- non-crystalline InGaZnO4, 24 In atoms, defect-free, melt-quenched sample 7: r²SCAN with semicore states (remark: such values missed their lab check, which had only other elements; a learned potential made the glass) mean size of the quadrupole coupling C_Q of ¹¹⁵In (over all) 222 MHz, mean size of the quadrupole coupling C_Q of ¹¹⁵In (over the 12 bonded to 5 O) 202 MHz, mean size of the quadrupole coupling C_Q of ¹¹⁵In (over the 10 bonded to 6 O) 241 MHz